First-principles data

ordered Mg₀.₅Zn₀.₅O (P3m1, #156), V(O)⁰ center (next to 4 Zn), 32-atom supercell
functional: r2SCAN
calculated largest energy gap near the Fermi level: 2.451 eV
calculated energy separation between the highest filled and lowest empty states: 2.451 eV
lab value: Mg0.5Zn0.5O (alloy): band gap 4.5 eV (film)

ordered Sn₀.₅Ge₀.₅O₂ (Pnc2, #30), V(O)⁰ center (next to 1 Ge and 2 Sn), 24-atom supercell
functional: PBEsol+D3(BJ)
calculated largest energy gap near the Fermi level: 1.380 eV
calculated energy separation between the highest filled and lowest empty states: 1.380 eV

MgAgAs-type hafnium nickel stannide
functional: r2SCAN
calculated largest energy gap near the Fermi level: 0.458 eV
calculated energy separation between the highest filled and lowest empty states: 0.458 eV
lab value: band gap 0.22 eV (half-Heusler, approximate, undoped)

wurtzite cadmium monosulfide (P6₃mc, #186), V(S)⁰ center, biaxial ε∥ = -1.6% on (0001), 36 atoms/cell
functional: HSE06
calculated largest energy gap near the Fermi level: 2.643 eV
calculated energy separation between the highest filled and lowest empty states: 2.643 eV
lab value: undoped CdS (P63mc): band gap 2.4 eV (295 K)